SiI2OC(CH3)(CHC(CH3)(O)) surface species on Si-terminated NiSi2(111) | rev-vdW-DF2 | shortest interfacial O–Si bond, adsorbate O to surface Si 1.69 Å | shortest interfacial C–Si bond, adsorbate C to surface Si 2.00 Å | d_min(Si_ads-Si_surf) 2.36 Å | largest C-C bond length inside the adsorbate 1.53 Å | longest carbon-oxygen bond length in the adsorbate 1.46 Å | internal O-Si bond length of the adsorbate 1.65 Å
H2O adsorbate on a clean NiSi(010) substrate, space group Pnma (No. 62, standard setting), b shortest, coverage 0.89 × 10¹⁴ cm⁻², molecular state | rev-vdW-DF2 (remark: the thin slab distorts; the surface is metastable, as it has a lower form) | closest bonding distance of adsorbate O to surface Si 1.94 Å
atomic O adsorbed on Si-terminated hexagonal MoSi2(10-11) | rev-vdW-DF2 | shortest interfacial O–Si bond, adsorbate O to surface Si 1.67 Å
RuO4 on the 2×1 reconstructed Si(100) surface terminated by one Cl per dimer atom, coverage 0.85 × 10¹⁴ cm⁻², molecular state | r²SCAN+rVV10 (remark: at best metastable, as a reacted form is lower in r2SCAN+rVV10; a bond of the surface opens) | closest bonding distance of adsorbate O to surface Si 1.69 Å | largest Ru-O bond length change upon adsorption 0.226 Å
SiMe3(OMe) adsorbed on bare CoSi2(111), ending in a Si-Co-Si trilayer, coverage 0.91 × 10¹⁴ cm⁻², molecular state | r²SCAN+rVV10 | closest bonding distance of adsorbate O to surface Si 1.95 Å | largest Si-O bond length change upon adsorption 0.105 Å | largest C-O bond length change upon adsorption 0.052 Å | largest Si-C bond length change upon adsorption -0.020 Å
adsorbed OSiO on the Ru/Si-terminated (110) surface of CsCl-type RuSi | rev-vdW-DF2 (remark: the surface itself rearranges; a pose that displaces a surface atom is lower) | shortest interfacial O–Si bond, adsorbate O to surface Si 1.77 Å | shortest interfacial Si–Ru bond, adsorbate Si to surface Ru 2.36 Å | d_min(Si_ads-Si_surf) 2.49 Å | internal O-Si bond length of the adsorbate 1.65 Å
atomic O adsorbed on α-quartz SiO2(0001) with 9.7 geminal silanols per nm², coverage 0.70 per nm² | r²SCAN+rVV10 (remark: at best metastable, as a reacted form is lower in r2SCAN+rVV10; a bond of the surface opens) | closest bonding distance of adsorbate O to surface Si 1.67 Å | shortest bond from adsorbed O to substrate O 1.49 Å
SiClOC(CH3)(CHC(CH3)(O))* on Si-terminated IrSi(011) (b < a < c setting) | rev-vdW-DF2 | shortest interfacial O–Si bond, adsorbate O to surface Si 1.69 Å | shortest interfacial C–Si bond, adsorbate C to surface Si 1.96 Å | shortest interfacial Si–Ir bond, adsorbate Si to surface Ir 2.33 Å | largest C-C bond length inside the adsorbate 1.52 Å | longest carbon-oxygen bond length in the adsorbate 1.45 Å | internal O-Si bond length of the adsorbate 1.65 Å